Computed values

## monoclinic HfO2 (space group P21/c), Co on Hf's site, charge -2, spin 3/2, about C1 symmetry, nucleus: Hf with 7 O at 1.97 to 2.29 Å, 3.84 Å from the atom with the most spin
DFT-HSE06 results
remark: hardly checked against measurements for such a metal; the isotropic part lacks core polarization
hafnium-177 hyperfine interaction tensor eigenvalue closest to zero: 2.69 MHz
¹⁷⁷Hf A-tensor eigenvalue of intermediate magnitude: 2.80 MHz
¹⁷⁷Hf HFC principal value Aii (greatest in magnitude): 3.24 MHz